{"compound": "Co3Nb3Pt2", "space_group": "Pmm2", "system": "fixed Mo3Co3Pt2 cell", "method": "DFT (LDA)", "DOS within ~0.2 eV of EF [states/eV per atom]": 1.034, "spin polarization near EF [%]": -28.59, "largest atomic spin magnetic moment [μB]": 1.163}
{"compound": "Au2Ta", "space_group": "Cmmm", "method": "revTPSS", "DOS within ~0.2 eV of EF [states/eV per atom]": 1.020}
{"compound": "Ge2LaNi2Ti", "space_group": "P-3m1", "system": "biaxial ε∥ = +3%, (0001) plane", "method": "rVV10", "DOS within ~0.2 eV of EF [states/eV per atom]": 0.736}
{"compound": "Co2Hf2InIr2Pb", "space_group": "P-4m2", "method": "MS0", "DOS within ~0.2 eV of EF [states/eV per atom]": 0.250, "spin polarization near EF [%]": 94.05, "largest atomic spin magnetic moment [μB]": 1.584}
{"compound": "AlMnMo2", "space_group": "F-43m", "method": "AM05", "remark": "not the ground state", "DOS within ~0.2 eV of EF [states/eV per atom]": 0.873, "Fermi velocity averaged over the Fermi surface [10⁵ m/s]": 2.710, "spin polarization near EF [%]": -40.87, "largest atomic spin magnetic moment [μB]": 1.665}
{"compound": "simple cubic silicon", "method": "DFT-PBEsol", "DOS within ~0.2 eV of EF [states/eV per atom]": 0.422, "Fermi velocity averaged over the Fermi surface [10⁵ m/s]": 13.32}
{"compound": "cubic perovskite barium plumbate", "method": "DFT-PBEsol", "DOS within ~0.2 eV of EF [states/eV per atom]": 0.363}
{"compound": "InGaBi2", "space_group": "Pmm2", "method": "WC", "DOS within ~0.2 eV of EF [states/eV per atom]": 0.473, "Fermi velocity averaged over the Fermi surface [10⁵ m/s]": 9.286}